amorphous Ge42Sb24Se23Te11 by r2SCAN+rVV10 (remark: a learned potential made the glass) -> density 5.36 g/cm³
amorphous As35Se65 by r2SCAN+rVV10 (remark: a learned potential made the glass) -> density 4.416 g/cm³, Young's modulus 15.192 GPa, mean coordination 2.356, mean bond length 2.420 Å, formation energy -0.028 eV/atom
amorphous 43.9Nb2O5-56.1ZrO2 (mol%) by r2SCAN+rVV10 (remark: a learned potential made the glass) -> density 4.832 g/cm³, Young's modulus 92.450 GPa, mean coordination of the cations 5.983, mean bond length 2.039 Å, formation energy -3.136 eV/atom
amorphous Zr63Zn37 oxide by r2SCAN+rVV10 (remark: a learned potential made the glass) -> density 5.586 g/cm³, Young's modulus 132.473 GPa, mean coordination of the cations 5.750, mean bond length 2.093 Å, formation energy -3.063 eV/atom